LaCuPdSb2 (space group Cmme), Bi substituting for Sb (4-fold site), sublattice concentration 1/12; r2SCAN+SOC; density of electronic states g(E) within roughly 0.4 eV on either side of the Fermi level 0.387 states/eV per atom
Mg3Ir2RhSn3 (space group P-62m), neutral Rh interstitial, 27-atom cell; rev-vdW-DF2; density of electronic states g(E) within roughly 0.4 eV on either side of the Fermi level 0.465 states/eV per atom
ZrCo3Si2 (space group P6/mmm), neutral Co-on-Zr antisite, 36-atom cell; SOGGA11; density of electronic states g(E) within roughly 0.4 eV on either side of the Fermi level 0.744 states/eV per atom; spin polarisation near the Fermi level -9.89 %; total spin moment per cell 1.676 Bohr magnetons; maximum site-projected spin moment 1.459 Bohr magnetons
V7Ni6 (space group R-3m), Nb substituting for vanadium (6-fold site), sublattice concentration 1/28; HSE06 hybrid DFT; density of electronic states g(E) within roughly 0.4 eV on either side of the Fermi level 0.832 states/eV per atom
MgSc4In3 (space group Pmma), Zr substituting for Sc (site 2 of 2), sublattice concentration 1/16; r2SCAN meta-GGA; density of electronic states g(E) within roughly 0.4 eV on either side of the Fermi level 0.737 states/eV per atom
Y4Ni2AlGa (space group P4/mmm); BEEF-vdW; density of electronic states g(E) within roughly 0.4 eV on either side of the Fermi level 0.656 states/eV per atom
V3P (space group Pm-3n), Se substituting for P, 1 in 8; GAM; density of electronic states g(E) within roughly 0.4 eV on either side of the Fermi level 0.693 states/eV per atom
Ti2Ni2Ga (space group P4/mbm); r2SCAN meta-GGA; density of electronic states g(E) within roughly 0.4 eV on either side of the Fermi level 0.590 states/eV per atom